Calculated properties

DFT-LDA run on monoclinic KNa2PO3S [#8], biaxially strained by -1.5% in the (001) plane, cell otherwise fixed finished: computed band gap = 3.90 eV